When C7H8S (P21) is calculated with HSE12, the theoretical min. direct gap is 5.098 eV. We ran r²SCAN on CrN4Ti4 (I4/m) ((001)-plane biaxial strain: +2.4%) and found that its magnetic moment per atom is 0.23 μ_B/atom. We ran r2SCAN+D3(BJ) on phosphorus pentoxide (P2O5) (P63/mmc) and found that its theoretical electronic band gap is 2.08 eV. Experiment gives P2O5 (amorphous) an optical gap of 8.6 eV (UV absorption edge). We ran GGA-PBEsol on ordered ScIr2Sn0.5Ge0.5 (P4/nmm) and found that its ΔEf is -0.69 eV per atom. When KLa2NbO6 (C2/m) is calculated with HSE06+BSE (remark: doubtful), the lowest direct exciton binding energy is 0.878 eV, the lowest bright exciton energy is 4.410 eV and the n(589 nm) with excitonic effects is 2.081. When CoMn5 (Pmmm) is calculated with TPSS (remark: doubtful: it includes the strain energy of another functional's geometry), the ΔEf is 0.07 eV per atom. When FePtNi3 (Imm2) is calculated with GGA-PBEsol, the volume is 11.6 Å^3/atom. We ran DFT-LDA on Co2FeGa2HfIr2 (P-4m2) and found that its magnetic moment per atom is 0.46 μ_B/atom.